Calculations on BaTeBr in Immm, no. 71 with DFT-LDA yield a theoretical smallest valence-to-conduction band gap at the same k-point of 0.813 eV. As measured, unstrained SiC (cubic, F-43m) has a smallest direct gap of 6.0 eV (300 K). With DD-r2SCANH, we obtain for 4H-SiC in P63mc (+1.5% shear strain between [1-100] and [11-20]) a theoretical smallest valence-to-conduction band gap at the same k-point of 4.626 eV. Calculations on Zn2HfSiO6 in R3 with DFT-LDA yield a theoretical smallest valence-to-conduction band gap at the same k-point of 3.411 eV. With HSE06+D3(BJ), we obtain for C22H12S2 in P21 a theoretical smallest valence-to-conduction band gap at the same k-point of 2.227 eV and a mh* (harmonic average over directions) of 2.010 m₀.